Within ωB97M-V//r²SCAN+rVV10, aniline adsorbed on α-cristobalite SiO2(101) with 4.9 F per nm² (coverage 0.61 per nm², intact) (remark: not checked against measurements) is found to have an adsorption energy E_ads (negative = exothermic) of -0.51 eV.